Computed values

formula  space group  system  theory  result
InGa3PSb2As  Pmm2  uniaxial strain ∥ [001]: -2%  r²SCAN+D3(BJ)-ATM  strain energy per atom 2.219 meV/atom; σ_uniaxial (tensile > 0) -1.332 GPa
CaZr2TeO8  Cmmm  (001)-plane biaxial strain: +3%  SevenNet-l3i5+D3(BJ) (machine-learned potential)  strain energy per atom 20.37 meV/atom; mean in-plane stress σ∥ (positive = tensile) 8.062 GPa
K3ZnF6  P-1  -1.5% biaxial strain in the (001) plane  PBEsol  strain energy per atom 0.742 meV/atom; mean in-plane stress σ∥ (positive = tensile) -0.490 GPa
In2AlGaP3As  Cm  (010)-plane biaxial strain: +1%  MACE-MPA-0+D3(BJ) (machine-learned potential)  strain energy per atom 2.183 meV/atom; mean in-plane stress σ∥ (positive = tensile) 1.466 GPa
LiTlCl2  Cmcm  +3% (010) biaxial strain, out-of-plane dimension fixed  PBEsol  strain energy per atom 6.464 meV/atom; mean in-plane stress σ∥ (positive = tensile) 1.306 GPa
Ga3Al2AsSb4  Imm2  uniaxial strain ∥ [010]: -1.5%  PET-OMat-S (machine-learned potential)  strain energy per atom 1.586 meV/atom; σ_uniaxial (tensile > 0) -1.190 GPa
SnSi7  Amm2  uniaxial strain ∥ [001]: +0.75%  PBEsol  strain energy per atom 0.393 meV/atom; σ_uniaxial (tensile > 0) 0.776 GPa
hexagonal cadmium telluride  -  (11-20)-plane biaxial strain: -0.75%  PBEsol  strain energy per atom 0.754 meV/atom; mean in-plane stress σ∥ (positive = tensile) -0.454 GPa